{"formula": "La5Si3", "sg": "P63/mcm", "xc": "the learned potential PET-OMATPES (at r2SCAN's structures)", "ML-potential formation energy E_form [eV atom⁻¹]": -0.654, "MLIP energy relative to the mixture of competing phases of other compositions [meV atom⁻¹]": 12, "MLIP pressure at the DFT cell [GPa]": -0.2}
{"formula": "hexagonal MnNiGa", "sg": "P6_3/mmc, hexagonal", "xc": "the learned potential PET-OMATPES (at r2SCAN's structures)", "ML-potential formation energy E_form [eV atom⁻¹]": -0.413, "MLIP pressure at the DFT cell [GPa]": 0.7}